Computed values

* tetragonal tungsten germanide (WGe2) (space group I4/mmm, tetragonal), lithium dopant on a germanium site, 1 of 18 replaced: r2SCAN meta-GGA DOS within ~0.4 eV of EF 0.300 states/eV per atom
* monoclinic Fe-Co-Ni compound Fe4CoNi11 (space group C2/m, monoclinic), neutral iron-site vacancy (next to 1 Co and 11 Ni), periodic cell with 48 atoms: r2SCAN meta-GGA DOS within ~0.4 eV of EF 0.558 states/eV per atom, spin polarization near the Fermi level -52.52 %, M_tot per cell 62.12 μB, largest local magnetic moment (spin contribution) 3.174 μB
* LaCoGa6 (space group P4/mmm): HSE06 hybrid DFT DOS within ~0.4 eV of EF 0.269 states/eV per atom
* hexagonal Sr-Au-Zn compound SrAu4Zn6 (space group P-6m2, hexagonal), cadmium dopant on a gold site (9-fold site), dopant: Cd, 8.33%: r2SCAN meta-GGA DOS within ~0.4 eV of EF 0.349 states/eV per atom
* hexagonal La-Zn-Bi compound La6ZnBi2 (space group P-62m, hexagonal), aluminum dopant on a zinc site, dopant: Al, 16.7%: DFT-LDA (remark: doubtful: the cells may differ in a second way, such as a distortion that only some of them made, so their differences needn't come from the stated change) DOS within ~0.4 eV of EF 1.221 states/eV per atom
* triclinic titanium selenide (Ti3Se5) (space group P-1, triclinic), neutral titanium-site vacancy (site 3 of 4), periodic cell with 32 atoms: r2SCAN meta-GGA DOS within ~0.4 eV of EF 0.519 states/eV per atom
* orthorhombic nickel copper silicide (NiCu2Si) (space group Fmmm, orthorhombic): SOGGA DOS within ~0.4 eV of EF 0.369 states/eV per atom
* antiperovskite Mn4N (space group Pm-3m), In substituting for Mn (12-fold site), 1 in 32: optPBE-vdW DOS within ~0.4 eV of EF 1.198 states/eV per atom, spin polarization near the Fermi level 11.50 %, M_tot per cell 89.15 μB, largest local magnetic moment (spin contribution) 3.639 μB
* tetragonal Fe-Ir compound Fe7Ir (space group P4/mmm, tetragonal), indium dopant on an iridium site, 1 of 4 replaced: TM DOS within ~0.4 eV of EF 0.788 states/eV per atom, spin polarization near the Fermi level -1.28 %, M_tot per cell 72.39 μB, largest local magnetic moment (spin contribution) 2.616 μB
* hexagonal Ru-Rh compound Ru4Rh3 (space group P6_3/m, hexagonal), neutral rhodium antisite on the ruthenium site (next to 5 Rh and 7 Ru), periodic cell with 28 atoms: r2SCAN+SOC DOS within ~0.4 eV of EF 1.049 states/eV per atom
* tetragonal Sc-Au-In compound ScAuIn5 (space group P4/mmm, tetragonal), neutral indium antisite on the gold site, periodic cell with 28 atoms: r2SCAN+SOC DOS within ~0.4 eV of EF 0.413 states/eV per atom
* Mg2AgGeTe4 (space group I-42m), Si substituting for Ge, 1 in 5: DFT-LDA DOS within ~0.4 eV of EF 0.249 states/eV per atom
* monoclinic Ti5GeSb2 (space group C2/c, monoclinic), silicon dopant on a germanium site, 1 of 4 replaced: HSEsol DOS within ~0.4 eV of EF 0.544 states/eV per atom
* orthorhombic Sc-Cd-Ga compound Sc4CdGa11 (space group Ama2, orthorhombic), two widely spaced dopants: DFT-LDA DOS within ~0.4 eV of EF 0.361 states/eV per atom
* orthorhombic Al6Ni6Pt2RuCo (space group Imm2, orthorhombic): DFT-LDA DOS within ~0.4 eV of EF 0.641 states/eV per atom
* orthorhombic titanium tin nitride (Ti3SnN) (space group Cmcm, orthorhombic), iron dopant on a titanium site (15-fold site), 1 of 18 replaced: r2SCAN meta-GGA DOS within ~0.4 eV of EF 0.580 states/eV per atom, spin polarization near the Fermi level -4.88 %, M_tot per cell 3.143 μB, largest local magnetic moment (spin contribution) 2.796 μB